{"compound": "O vacancy with added H and F near the interface of orthorhombic Hf0.5Zr0.5O2(100) on amorphous SiO2", "system": "orthorhombic Hf₀.₅Zr₀.₅O₂ side, distance to interface 1 = 0.3 Å", "method": "HSE06", "remark": "one site in one model; not checked against measurements", "binding energy (positive if bound) relative to a free H atom and a free F atom (Fermi level at mid-gap of orthorhombic Hf0.5Zr0.5O2) [eV]": 7.13, "binding energy (positive if bound) relative to a free H atom and a free F atom (Fermi level at the CBM of orthorhombic Hf0.5Zr0.5O2) [eV]": 7.58}